Calculated properties

Task: estimate the r²SCAN+rVV10 result for Fe1 Te2 Y6 (space group P$\bar{6}$2m).
Answer: logarithmic volume derivative of the magnetic moment 0.53 and bulk modulus 58.9 GPa

Task: estimate the r²SCAN+U result for Fe1 Mg10 O11 (space group P$\bar{1}$).
Answer: logarithmic volume derivative of the magnetic moment 0.00 and bulk modulus 168 GPa

Q: What does DFT (r2SCAN) give for Ba2Sr2Zn (space group I4/mmm)?
A: The logarithmic volume derivative of the magnetic moment is 0.68 and the bulk modulus is 13.8 GPa.

Task: estimate the DFT (r2SCAN) result for Co2 Y1 Zn10 (space group Fmmm).
Answer: logarithmic volume derivative of the magnetic moment 0.76 and bulk modulus 105 GPa

Q: What does DFT (r2SCAN) give for Ca9 N2 Sn3 (space group P$\bar{3}$m1)?
A: The logarithmic volume derivative of the magnetic moment is -0.15 and the bulk modulus is 44.0 GPa.

Task: estimate the DFT (r2SCAN) result for MgMnRh2 (space group P4/mmm).
Answer: logarithmic volume derivative of the magnetic moment 0.55 and bulk modulus 148 GPa

Q: What does r²SCAN+rVV10 give for Mg1 Mn1 Se2 (space group P$\bar{4}$m2)?
A: The logarithmic volume derivative of the magnetic moment is 0.18 and the bulk modulus is 52.6 GPa.

Task: estimate the DFT (r2SCAN) result for Ni4Pd (space group Immm).
Answer: logarithmic volume derivative of the magnetic moment 0.64 and bulk modulus 206 GPa

Q: What does DFT (r2SCAN) give for Ta2CoAl3 (space group R-3m)?
A: The logarithmic volume derivative of the magnetic moment is 2.11 and the bulk modulus is 179 GPa.

Task: estimate the DFT (r2SCAN) result for La4 Pt1 Sn3 (space group Pmm2).
Answer: logarithmic volume derivative of the magnetic moment -2.32 and bulk modulus 62.4 GPa

Q: What does DFT (r2SCAN) give for Co4 Fe1 Ga3 (space group P4/mmm)?
A: The logarithmic volume derivative of the magnetic moment is 0.91 and the bulk modulus is 186 GPa.

Task: estimate the DFT (r2SCAN) result for Sc6Zn2CN (space group Fm-3m).
Answer: logarithmic volume derivative of the magnetic moment 0.34 and bulk modulus 106 GPa